DFT results

With DD-PBE0 on HSE06 geometries, we obtain for the (F(i) + H(i)) complex in baddeleyite-type HfO2 (charge +1, spin 1/2, about C1 symmetry, nucleus: Hf with 7 O at 2.04 to 2.24 Å, 4.25 Å from the atom with the most spin) (remark: the isotropic part lacks core polarization) a ¹⁷⁷Hf isotropic hyperfine parameter a_iso of 11.2 MHz and a dipolar ¹⁷⁷Hf hyperfine coupling constant T (A∥ = a_iso + 2T) of 2.69 MHz.